{"formula": "C15 CaAl2", "sg": "Fd-3m", "xc": "DFT (r2SCAN)", "elastic stiffness coefficient c33 [GPa]": 123, "elastic stiffness coefficient c44 [GPa]": 44.6, "elastic stiffness coefficient c66 [GPa]": 44.6}